tetragonal YPtP2 in No. 119 by SOGGA11 => E_form -1.19 eV atom⁻¹
tetragonal MgHgGe2As4 in No. 82, +2.4% strain along [001], no Poisson relaxation by DFT (PBEsol) => strain energy 3.303 meV/atom, uniaxial tensile stress (negative in compression) 1.758 GPa
orthorhombic ordered Sc0.6In0.4N in No. 71 by hybrid DFT (HSE06) => calculated electronic band gap 2.30 eV
CsCl-type MnPd, +5.4% [110]/[001] shear strain by HSE03 (remark: not the ground state) => net spin moment 2.41 μB/atom
tetragonal Al4SnSb in No. 123 by MACE-MPA-0 (machine-learned potential) => lowest optical phonon frequency at Γ (imaginary shown as negative) 48.39 cm⁻¹
HfSn2Se6 in C2/m by DFT (LDA) (remark: doubtful: it includes the strain energy of another functional's geometry) => E_form -0.61 eV atom⁻¹
Na2ThBr5Cl in Cm by HSE06+D3(BJ) => calculated electronic band gap 5.54 eV
trigonal ordered Si0.4375Ge0.5625 in No. 156 by GW (G0W0 from r2SCAN) => calculated minimum direct energy gap 1.031 eV